| formula | system | method | remark | solute binding energy at the most stable site relative to a substitutional site in bulk Cu, negative if bound [eV] |
|---|---|---|---|---|
| fcc Cu Σ9 (114)[11̄0] symmetrical tilt grain boundary with Ru impurity | 1 solute atom per 1.08 nm² | r²SCAN | this method missed its lab check | -0.22 |